{"formula": "gas-phase dissociative ionization e⁻ + 4-CF3C6H4NH2 → C7H6F2N⁺ (SMILES Nc1ccc([C](F)F)cc1) + F + 2 e⁻", "case": "parent molecule: 4-(trifluoromethyl)aniline", "xc": "ωB97M-V//ωB97X-D3(BJ)", "thermodynamic threshold energy at 0 K [eV]": 11.09}
{"formula": "gas-phase dissociative electron attachment e⁻ + MoCl5(SMe) → MoCl5⁻ + SMe", "xc": "ωB97M-V//ωB97X-D3(BJ)", "remark": "not checked against measurements; far from the other functionals; spin-contaminated", "thermodynamic threshold energy at 0 K [eV]": -3.67}
{"formula": "gas-phase dissociative ionization e⁻ + Ti(OEt)3 → Ti(OEt)2 + OEt⁺ (rearranged) + 2 e⁻", "xc": "PBE0-D3(BJ)//ωB97X-D3(BJ)", "remark": "not checked against measurements", "thermodynamic threshold energy at 0 K [eV]": 10.84}
{"formula": "gas-phase dissociative ionization e⁻ + GaMe(O2CH) → GaMe + O2CH⁺ (rearranged) + 2 e⁻", "xc": "CCSD(T)//ωB97X-D3(BJ)", "remark": "not checked against measurements", "thermodynamic threshold energy at 0 K [eV]": 10.68}
{"formula": "gas-phase dissociative electron attachment e⁻ + Si(iBu)F3 → SiF3⁻ + iBu", "xc": "PBE0-D3(BJ)//ωB97X-D3(BJ)", "remark": "not checked against measurements", "thermodynamic threshold energy at 0 K [eV]": 1.77}
{"formula": "CF2CFCF2 + F⁺ + 2e⁻ channel in the electron ionization of gas-phase C3F6", "case": "parent molecule: hexafluoropropene", "xc": "PBE0-D3(BJ)//ωB97X-D3(BJ)", "thermodynamic threshold energy at 0 K [eV]": 22.23}
{"formula": "fragmentation of gaseous MgF(NH2) into MgF and NH2⁻ upon electron capture", "xc": "PBE0-D3(BJ)//ωB97X-D3(BJ)", "remark": "not checked against measurements", "thermodynamic threshold energy at 0 K [eV]": 2.79}
{"formula": "gas-phase dissociative ionization e⁻ + HfCp2Br2 → HfCp2Br⁺ + Br + 2 e⁻", "xc": "PBE0-D3(BJ)//ωB97X-D3(BJ)", "remark": "not checked against measurements", "thermodynamic threshold energy at 0 K [eV]": 9.84}
{"formula": "fragmentation of gaseous GeF(NH2)2 into GeF(NH2) and NH2⁻ upon electron capture", "xc": "B2GP-PLYP-D3(BJ)//ωB97X-D3(BJ)", "remark": "not checked against measurements", "thermodynamic threshold energy at 0 K [eV]": 0.71}
{"formula": "the gas-phase dissociative ionization e⁻ + InOBr → InBr⁺ + O + 2 e⁻", "xc": "r2SCAN-D4//ωB97X-D3(BJ)", "remark": "not checked against measurements", "thermodynamic threshold energy at 0 K [eV]": 11.58}
{"formula": "the gas-phase dissociative ionization e⁻ + BH(OMe)2 → BH(OMe) + OCH3⁺ (rearranged) + 2 e⁻", "xc": "ωB97M-V//ωB97X-D3(BJ)", "remark": "not checked against measurements", "thermodynamic threshold energy at 0 K [eV]": 13.00}
{"formula": "the gas-phase dissociative ionization e⁻ + AsOF3 → AsOF2 + F⁺ + 2 e⁻", "xc": "PBE0-D3(BJ)//ωB97X-D3(BJ)", "remark": "not checked against measurements", "thermodynamic threshold energy at 0 K [eV]": 21.57}